* intermediate in the aqueous oxidation of the Ge-H bond of Ge(SiH3)(OH)2-H (a cluster model of SiGe) by H2O2, 3 further explicit waters, etchant at 1 mol/L, multistep oxidation; at this point: adduct: ωB97M-V/SMD//B3LYP-D4 Wiberg bond order (WBO) of the germanium–hydrogen bond to the leaving group 0.89, net atomic charge of the germanium centre from intrinsic atomic orbitals 0.98 e, IAO charge on the leaving H -0.12 e
* transition state in the aqueous oxidation of the Ge-H bond of GeH2(GeH3)-H (a cluster model of germanium) by H2O2 with NH3, 3 further explicit waters, etchant at 1 mol/L, its parts already together, one-step oxidation; at this point: Ge-O forms, H-O forms, Ge-H breaks, O-O breaks and H transfer: ωB97M-V/SMD//B3LYP-D4 (remark: probably too high, as this functional overestimates saddles with a long O-O bond) Wiberg bond order (WBO) of the germanium–hydrogen bond to the leaving group 0.61, net atomic charge of the germanium centre from intrinsic atomic orbitals 0.31 e, IAO charge on the leaving H 0.06 e, Wiberg bond order of the Ge–O bond being formed 0.16